Calculated properties

With WC, we obtain for CoPb (No. 221) a cell volume per atom of 17.1 Å3/atom.